DFT results

Compound; Space group; experiment; Theory; Result
Fr2RbYBr6 (francium rubidium yttrium bromide); Fm-3m; -; r2SCAN+rVV10; "Rb 4p PDOS per atom integrated over occupied states 6.0; occupied Rb 4p band center relative to the valence band maximum -8.70 eV; Y 4d PDOS per atom integrated over occupied states 1.7; Br 4p PDOS per atom integrated over occupied states 5.6; occupied Br 4p band center relative to the valence band maximum -0.90 eV"
Zr-Ti-Co compound ZrTiCo; P4/nmm; -; r²SCAN; "Zr–Co nearest-neighbor distance 2.40 angstrom; Ti–Co nearest-neighbor distance 2.44 angstrom"
As2 C2 Nb3 V1; P3m1; -; r²SCAN; "CIE L* 78; CIE a* 1; b* value 7; CIELAB chroma C* 7"
Ca-Pd-Ga compound Ca2PdGa10; I4/mmm; -; r²SCAN; "real part of the dielectric function at 633 nm 3.4; imaginary dielectric function ε_2(633 nm) 30"
Au1 S2 Se1 Sn4; P2/m; -; r²SCAN; "bare intraband plasma frequency ħω_p 4.19 eV; lowest unscreened intraband plasma energy over electric-field directions 4.04 eV; lowest plasmon energy 15.75 eV; localised surface plasmon Q factor (−ε_1/ε_2) for 633 nm light 0.17; opaque-surface solar absorptance α_sol 38 %; visible light transmittance of a 10 nm film 20 %"
BaPbO3; Imma; BaPbO3 (phase not stated): Debye temperature = 166 K (oxygen-deficient, n-type); r²SCAN; "K/G 2.86; longitudinal acoustic velocity 4.58 km/s; shear wave velocity 2.24 km/s; v_m 2.51 km/s; θ_Debye 298 K; theoretical minimum κ_L 0.80 W/m-K"
Ba2AuBi5; I4mm; -; r2SCAN+rVV10; "Bi 6p PDOS per atom integrated over occupied states 3.6; occupied Bi 6p band center relative to the Fermi level -2.34 eV"
Ti-Cu-Ga-Al compound TiCuGaAl; Pmmm; -; r²SCAN; "mean Bader basin volume V_Bader of Ti 10.8 Å3; mean Bader basin volume V_Bader of Cu 16.0 Å3; mean Bader basin volume V_Bader of Ga 18.1 Å3; mean Bader basin volume V_Bader of Al 12.2 Å3"
Ca2 Mn3 O12 Sr2 Ti1; Pm; -; r2SCAN+U; "conduction-band density-of-states effective mass 1.6 m_0; CB effective density of states at 300 K 4.9e+19 per cm³; separation between the lowest conduction band and the next one of the same spin 0.00 eV; effective mass of a hole (m*_h) 2.4 m_0; valence-band density-of-states effective mass 3.4 m_0; valence-band effective DOS at 300 K 1.6e+20 per cm³"
RbNTeO3F4; P-1; -; r2SCAN shifted to the HSE06 gap; "refractive index at 589 nm in a direction 24° from the a axis 1.51; principal refractive index at 589 nm (axis inclined 11° to c) 1.64; index of refraction at 589 nm along a principal axis tilted 47° from b 1.67"
BaNi2Sb2 (barium nickel antimonide); I4/mmm; -; r²SCAN; "hyperbolic bandwidth 0.00 eV; average interband ε₂ between 800 and 2500 nm 23"
LiCa2RuO6 (lithium calcium ruthenium oxide); P2_1/c; -; r²SCAN; density of states at the Fermi level 0.39 per eV per atom